{"compound": "Fm-3m Cu(111) on P312 SrGeTeO6(11-22), fit 2", "method": "r²SCAN+rVV10 with HSE06 band edges", "remark": "this method failed a lab check: a barrier's change between two metals on one substrate", "electron Schottky barrier [eV]": 1.70, "hole Schottky barrier [eV]": 3.55}
{"compound": "R-3m MoB2(10-14) on R-3m RbHoS2(10-14)", "method": "r²SCAN+rVV10 with HSE06 band edges", "remark": "this method failed a lab check: a barrier's change between two metals on one substrate; 4f levels left out", "electron Schottky barrier [eV]": 1.18, "hole Schottky barrier [eV]": 1.98}
{"compound": "fcc Pt(111)/trigonal Pr₂O₂S(011̄1) interface, fit 2", "method": "r²SCAN+rVV10 with HSE06 band edges", "remark": "this method failed a lab check: a barrier's change between two metals on one substrate; 4f levels left out", "electron Schottky barrier [eV]": 2.23, "hole Schottky barrier [eV]": 1.65}
{"compound": "cubic NiAl(110)/cubic La₂O₃(110) interface", "method": "r²SCAN+rVV10 with HSE06 band edges", "remark": "this method failed a lab check: a barrier's change between two metals on one substrate", "electron Schottky barrier [eV]": 1.15, "hole Schottky barrier [eV]": 3.76}
{"compound": "orthorhombic Nb₂B₃(010)/hexagonal CdS(101̄0) interface", "method": "r²SCAN+rVV10 with HSE06 band edges", "remark": "this method failed a lab check: a barrier's change between two metals on one substrate", "electron Schottky barrier [eV]": 0.0612, "hole Schottky barrier [eV]": 2.13}
{"compound": "tetragonal TiAl(110)/tetragonal LaCuOSe(102) interface", "method": "r²SCAN+rVV10 with HSE06 band edges", "remark": "this method failed a lab check: a barrier's change between two metals on one substrate", "electron Schottky barrier [eV]": 1.31, "hole Schottky barrier [eV]": 1.32}
{"compound": "fcc Al(111)/monoclinic AlNbO₄(110) interface", "method": "r²SCAN+rVV10 with HSE06 band edges", "remark": "this method failed a lab check: a barrier's change between two metals on one substrate", "electron Schottky barrier [eV]": 0.807, "hole Schottky barrier [eV]": 4.31}
{"compound": "cubic Fe(100)/orthorhombic KNbO₃(100) interface, fit 2", "method": "r²SCAN+rVV10 with HSE06 band edges", "remark": "this method failed a lab check: a barrier's change between two metals on one substrate", "electron Schottky barrier [eV]": -0.0137, "hole Schottky barrier [eV]": 3.30}